crystal; case; theory; remark; base-10 logarithm of the per-site net rate in s⁻¹ at 150 °C, assuming no competing reactions; base-10 logarithm of the per-site net rate in s⁻¹ at 250 °C, assuming no competing reactions; base-10 logarithm of the per-site net rate in s⁻¹ at 350 °C, assuming no competing reactions
dried amorphous SiO2, with strained, exposed Si and 1.4 free OH per nm²; "reaction O-H* + HfCl4 → O-HfCl3* + HCl at a full inhibitor layer of butanethiol (bound by BuSH → C4H9S* + H*; 0.7 per nm²), 1.45 nm² cell, gas at 10 Pa"; transition-state theory on optB88-vdW//r2SCAN+rVV10; "not checked against measurements; one patch of a glass that a learned potential made; the slab has a lower form; with estimated vibrations"; 3.5; 2.8; 2.3